Simulation summary

crystal  system  theory  remark  ⁷¹Ga quadrupole coupling constant (C_Q) [MHz]
amorphous indium gallium oxide with an atomic In:Ga ratio of 1:5  Ga atom (bonded to 4 O; 3.22 Å from the defect) at an O vacancy (charge +2; the missing O was bonded to 1 In and 2 Ga; nearest metals Ga at 1.9 Å, In at 2.2 Å, Ga at 2.3 Å, Ga at 3.2 Å and Ga at 3.3 Å)  HSE06 on r²SCAN geometries  such values missed their lab check; a learned potential made the glass  -8.0